When the 197Au Mössbauer spectrum of Pd2CuAu (space group R-3m) is calculated with DFT-r2SCAN, the Au quadrupole splitting is 0.30 mm/s, the V_zz(Au) is 2.81 ×10²¹ V/m² and the asymmetry parameter η of the Au EFG tensor is 0.00.